First-principles data

Crystal & Symmetry & experimental value & Functional & Remark & Formation energy [eV per atom] \\
\hline
Ta$_{4}$CoNi$_{3}$Si$_{4}$ & Pmm2 & - & HSE06 hybrid DFT & - & -0.2 \\
CdPd$_{2}$Zn & Fm$\bar{3}$m & - & MACE-MPA-0 (machine-learned potential) & - & -0.4 \\
Sn3SSeTe & Imm2, no. 44 & - & PET-OMAD-S (machine-learned potential) & - & -0.4 \\
Ta$_{2}$Al$_{3}$ & Cmcm & Ta2Al3 (phase not stated): formation enthalpy -94.6 kJ/mol (298 K, Knudsen effusion mass spectrometry) & r2SCAN meta-GGA & - & -0.2 \\
PbMgSn$_{2}$SeS$_{3}$ & Cm & - & r2SCAN meta-GGA & doubtful: it includes the strain energy of another functional's geometry & -0.7 \\
ferrous pyrophosphate & P2$_{1}$/c & - & HSE06 hybrid DFT & doubtful: it includes the strain energy of another functional's geometry & -2.1 \\
SrLaAgS2Se & Cmcm & - & GGA-PBEsol & - & -1.6 \\
Zr3MoC4 & I4/mmm & - & DFT-LDA & - & -0.7 \\
UPt2Al3 & P6/mmm & - & r2SCAN meta-GGA & not the ground state; doubtful & -0.9 \\
ZrNb$_{2}$Ti$_{3}$Ge$_{2}$Si & Amm2 & - & rSCAN & - & -0.7 \\
Al$_{7}$Mn$_{2}$ & C2/m & - & r2SCAN meta-GGA & - & -0.2 \\
AgTeS$_{2}$ & Pmn2$_{1}$ & - & HSE06 hybrid DFT & - & 0.0 \\
Al7P2As3N2 & R3m & - & r2SCAN meta-GGA & - & -0.6 \\
Hf$_{5}$Ir & C2/m & - & r2SCAN meta-GGA & - & -0.3 \\
FePd3Ni2 & Cmmm & - & SevenNet-0 (machine-learned potential) & - & 0.0 \\
Al$_{5}$NPSb$_{3}$ & Cm & - & GGA-PBEsol & - & -0.2 \\